Computed values

1. monoclinic InGa₅As₆ [#8]: r2SCAN (remark: doubtful: it includes the strain energy of another functional's geometry) formation energy from the elements -0.44 eV/atom
2. YSc2Al2N5 [R3m]: PBE (remark: doubtful: it includes the strain energy of another functional's geometry) formation energy from the elements -1.69 eV/atom
3. orthorhombic PdPt₂Ni [#47]: PBEsol (remark: doubtful: it includes the strain energy of another functional's geometry) formation energy from the elements -0.01 eV/atom
4. C15 RbBi₂: LDA formation energy from the elements -0.37 eV/atom
5. GaVCGe [R3m]: PBEsol (remark: doubtful) formation energy from the elements 0.50 eV/atom
6. tetragonal Ta₃GeO₈ [#121]: PBEsol formation energy from the elements -2.36 eV/atom
7. Co3In2S2 [R-3m]: LDA (remark: doubtful: it includes the strain energy of another functional's geometry) formation energy from the elements -0.45 eV/atom
8. hexagonal Ba₃PbTa₂O₉ [#194]: r2SCAN formation energy from the elements -2.99 eV/atom